Calculated properties

When the etch step (*Ge)GeF3 + HCl(g) → *GeH + GeClF3(g) (HCl breaking the last Ge-Ge back bond; once the site has reacted with 2 HF) on Ge(111) with a monolayer of H (one on each outermost Ge atom) (cell area 1.25 nm²) is calculated with r2SCAN+rVV10 (remark: may include the relief of strain in an etched pit), the new Ge-H bond length in the product is 1.53 Å.